formula  space group  system  functional  result
Cd2 Mg2 Se3 Te1  C2, No. 5  point defect Cu_i  r2SCAN+rVV10  partial atomic volume of a single added Cu atom 13.5 Å³; change in total magnetic moment of the cell on adding one Cu atom 0.00 μ_B
B2 Na2 Se7  C2/c, No. 15  -  DFT-HSE06  calculated minimum direct energy gap 2.59 eV; calculated band gap with SOC 2.48 eV
Ti10CoSnSb4  I422  -  DFT-r2SCAN  B_0 126 GPa
Cu2 In1 Te3 (010)  Cc, No. 9  -  r2SCAN+rVV10  vacuum work function 5.26 eV
NiC4O4  Pa-3  -  GW (G₀W₀@r2SCAN)  calculated energy band gap 6.38 eV
Ag8 Cd3 Ga8 Hg1 S32 Zn12  P1, No. 1  -  r2SCANh  mean atomic volume 21.2 A^3/atom
Sb1 Te2 (20-21)  P-3m1, No. 164  -  r2SCAN+D4  vacuum work function 4.79 eV
Ti2GeSi3  C2221  interstitial F  DFT-r2SCAN  binding energy E_b of one inserted F atom 0.66 eV; partial atomic volume of a single added F atom 15.1 Å³; change in total magnetic moment of the cell on adding one F atom 0.00 μ_B
Mg1 N2 Ta1  I4_1/amd, No. 141  -  DFT-r2SCAN  elongation of the equilibrium crystal shape 1; Wulff shape flatness 1.1; area fraction of the dominant facet family in the Wulff shape 60.3 %; weighted surface energy of the Wulff shape 1.43 J m-2; E_form (5 nm NP) -1.157 eV/atom; equilibrium crystal shape (ECS) sphericity Ψ 0.81
RbMo3Te3  P63/m  -  r2SCAN+rVV10  G 21 GPa; modulus of elasticity 52 GPa
Sn15SiH64  P1  -  DFT-HSE06  calculated energy band gap 6.16 eV
Mg1 S1 Se1 Zn1  P3m1, No. 156  -  the study of doping limits (r2SCAN+rVV10, against HSE06's band edges)  n-type doping limit below the CBM 0.03 eV; p-type Fermi-level pinning energy above the valence-band maximum -0.22 eV
Cr1 V1 (111)  Pm-3m, No. 221  -  DFT-r2SCAN  vacuum work function 3.87 eV
potassium bisulfide  P2_1/m, No. 11  -  r2SCAN+rVV10  position of the hole polaron level relative to the valence band edge 2.28 eV; energy gain upon hole self-trapping 0.56 eV
ScPdGa  Pnma  (101) surface  DFT-r2SCAN  vacuum work function 3.73 eV
ferroelectric strontium bismuth tantalum oxide  -  -  DFT-r2SCAN  ΔE_f -2.60 eV/atom